Calculated properties

* Sr3SeO6 (R-3): rev-vdW-DF2 (remark: doubtful: it includes the strain energy of another functional's geometry) formation energy -2.30 eV/atom
* FeMoCr2 (#166): r2SCAN (remark: doubtful) formation energy 0.31 eV/atom
* AlPtCa (#129): HSE06 formation energy -1.03 eV/atom
* VTaGe2Si2 (#12): HSE06 formation energy -0.26 eV/atom